| Crystal | Space group | Theory | Lowest optical phonon at the zone centre (negative if imaginary) [cm⁻¹] |
|---|---|---|---|
| CrLi2S4Ti | P2/m | MACE-MPA-0 (machine-learned potential) | 61.01 |